First-principles data

We ran LAK on r2SCAN geometries on an In atom (bonded to 6 O; 3.51 Å from the defect) at interstitial H (charge -1; as H on metal; nearest metals In at 2.0 Å, In at 2.1 Å, Zn at 2.4 Å, Zn at 2.6 Å and Zn at 2.7 Å) in a-InZnO (In:Zn = 1:3) (remark: such values missed their lab check, which had only other elements; a learned potential made the glass; usually not the lowest form at this charge) and found that its indium-115 quadrupolar coupling C_Q is 153 MHz.
We ran HSE06 on r2SCAN geometries on an In atom (bonded to 5 O at 2.02 to 2.37 Å) in low-density a-InGaZnO4 (ρ = 5.24 g/cm³) (melt-quench model no. 5, without defects) (remark: such values missed their lab check, which had only other elements; a learned potential made the glass) and found that its indium-115 quadrupolar coupling C_Q is -291 MHz.
When an In atom (bonded to 6 O at 2.13 to 2.26 Å) in amorphous In2O3 (defect-free, quenched sample 4) is calculated with HSE06 on r2SCAN geometries (remark: such values missed their lab check, which had only other elements; a learned potential made the glass), the indium-115 quadrupolar coupling C_Q is 124 MHz.
When an In atom (with a share of the trapped electrons; neighbours O at 2.11, 2.12, 2.23 and 2.63 Å; nearest metal In at 2.86 Å; 2.5 Å from the defect) at an O vacancy holding one H (charge -1; as H on metal; the missing O was bonded to 2 In and 1 Zn; nearest metals In at 2.0 Å, Zn at 2.3 Å, In at 2.5 Å, Ga at 2.8 Å and Ga at 3.4 Å) in amorphous InGaZnO_x (In/Ga/Zn molar ratio 3/2/1) is calculated with r²SCAN (remark: such values missed their lab check, which had only other elements; a learned potential made the glass; it may ionize in a larger cell; metals trap two of the electrons, and in HSE06 such forms are almost never as stable as charge +1), the indium-115 quadrupolar coupling C_Q is -328 MHz and the quadrupole asymmetry parameter η is 0.59.
When an In atom (bonded to 5 O at 1.99 to 2.41 Å) in amorphous InGaZnO_x (In/Ga/Zn molar ratio 1/1/4) (melt-quench model no. 3, without defects) is calculated with LAK on r2SCAN geometries (remark: such values missed their lab check, which had only other elements; a learned potential made the glass; the sign means little, as η is near 1), the indium-115 quadrupolar coupling C_Q is 326 MHz.
When an In atom (bonded to 6 O at 2.12 to 2.43 Å) in a-InZnO (In:Zn = 2:1) (melt-quench model no. 2, without defects) is calculated with r²SCAN (remark: such values missed their lab check, which had only other elements; a learned potential made the glass), the indium-115 quadrupolar coupling C_Q is 289 MHz and the quadrupole asymmetry parameter η is 0.32.
We ran r²SCAN on an In atom (bonded to 5 O; 3.78 Å from the defect) at an O vacancy (charge 0; the missing O was bonded to 2 In and 2 Zn; nearest metals Zn at 1.6 Å, In at 1.7 Å, In at 2.4 Å, Zn at 2.4 Å and Zn at 3.7 Å) in amorphous In-Ga-Zn oxide (In:Ga:Zn = 2:1:3) (remark: such values missed their lab check, which had only other elements; a learned potential made the glass) and found that its indium-115 quadrupolar coupling C_Q is -267 MHz and its quadrupole asymmetry parameter η is 0.41.
When an In atom (bonded to 5 O; to 6 O without the defect; 3.95 Å from the defect) at an O vacancy (charge +2; the missing O was bonded to 1 In, 1 Ga and 2 Zn; nearest metals Zn at 2.4 Å, In at 2.4 Å, Zn at 2.6 Å, Ga at 2.8 Å and Ga at 3.6 Å) in amorphous InGaZnO_x (In/Ga/Zn molar ratio 1/1/2) is calculated with r²SCAN (remark: such values missed their lab check, which had only other elements; a learned potential made the glass; includes a lasting rearrangement of the glass), the indium-115 quadrupolar coupling C_Q is -192 MHz and the quadrupole asymmetry parameter η is 0.64.
When an In atom (bonded to 6 O; 2.63 Å from the defect) at interstitial H (charge +1; as a hydroxyl; nearest metals Zn at 2.6 Å, Zn at 2.6 Å, In at 2.6 Å, Zn at 2.8 Å and Zn at 2.8 Å) in amorphous InGaZnO_x (In/Ga/Zn molar ratio 5/1/6) is calculated with HSE06 on r2SCAN geometries (remark: such values missed their lab check, which had only other elements; a learned potential made the glass; includes a lasting rearrangement of the glass), the indium-115 quadrupolar coupling C_Q is 99 MHz.
When an In atom (with a share of the trapped electrons; neighbours O at 2.16, 2.18, 2.25 and 2.38 Å; nearest metal Zn at 2.70 Å; 5.1 Å from the defect) at interstitial H (charge -1; as a hydroxyl; nearest metals In at 2.4 Å, In at 2.5 Å, Ga at 2.9 Å, Ga at 2.9 Å and In at 3.1 Å) in amorphous In-Ga-Zn oxide (In:Ga:Zn = 4:2:3) is calculated with LAK on r2SCAN geometries (remark: such values missed their lab check, which had only other elements; a learned potential made the glass; it may ionize in a larger cell; metals trap two of the electrons, and in HSE06 such forms are almost never as stable as charge +1; includes a lasting rearrangement of the glass), the indium-115 quadrupolar coupling C_Q is -214 MHz and the quadrupole asymmetry parameter η is 0.20.
We ran r²SCAN on an In atom (bonded to 6 O; 2.43 Å from the defect) at interstitial H (charge -1; as a hydroxyl; nearest metals In at 2.4 Å, Zn at 2.6 Å, In at 2.8 Å, In at 2.8 Å and In at 3.1 Å) in amorphous InGaZnO_x (In/Ga/Zn molar ratio 4/1/1) (remark: such values missed their lab check, which had only other elements; a learned potential made the glass; metals trap two of the electrons, and in HSE06 such forms are almost never as stable as charge +1; includes a lasting rearrangement of the glass) and found that its indium-115 quadrupolar coupling C_Q is -180 MHz and its quadrupole asymmetry parameter η is 0.74.
When an In atom (bonded to 5 O and 1 H; to 5 O without the defect; 2.07 Å from the defect) at interstitial H (charge -1; as H on metal; nearest metals In at 1.8 Å, In at 2.1 Å, In at 3.1 Å, In at 3.5 Å and In at 3.7 Å) in amorphous In-Ga oxide (In:Ga = 3:1) is calculated with HSE06 on r2SCAN geometries (remark: such values missed their lab check, which had only other elements; a learned potential made the glass; usually not the lowest form at this charge), the indium-115 quadrupolar coupling C_Q is -146 MHz.